Calculated properties

Compound  Symmetry  Case  Method  Remark  Defect formation energy [eV]
ordered Na₀.₅Li₀.₅NbO₃  R3  neutral vacancy on the Na sublattice, relative to the pure elements, supercell of 40 atoms  DFT-PBE  -  4.4
In₂CS  P3m1  neutral S antisite on the In site (4-fold site), relative to the pure elements, supercell of 36 atoms  DFT-PBEsol  -  1.0
rock-salt zinc oxide  -  neutral vacancy on the O sublattice, 32-site supercell, μ_Zn at the Zn-rich limit  PET-OMat-S+D3(BJ) (machine-learned potential)  -  1.6
γ-gallium selenide  -  neutral vacancy on the Ga sublattice (site 1 of 2), biaxially strained by +2% in the (0001) plane, supercell of 28 atoms, selenium-rich  MACE-MPA-0+D3(BJ) (machine-learned potential)  -  1.1
SnSi₄CGe₄  Cm  neutral vacancy on the Ge sublattice (site 4 of 4), relative to the pure elements, supercell of 30 atoms  r2SCAN+rVV10  doubtful: it includes the strain energy of another functional's geometry  2.2
Mg4SSe3  R3m  neutral Se vacancy (site 2 of 3), 32-atom cell, from the pure elements  revPBE  doubtful: it includes the strain energy of another functional's geometry  3.4
WS₂ (tungsten disulfide)  -  neutral vacancy on the S sublattice in a sheet, 36-site supercell, μ_S at the S-rich limit  DFT-PBE  -  2.8
Hf3Nb2CN4  R-3m  neutral Nb-on-Hf antisite (site 2 of 2), 40-atom cell, from the pure elements  PET-OMat-S (machine-learned potential)  -  1.6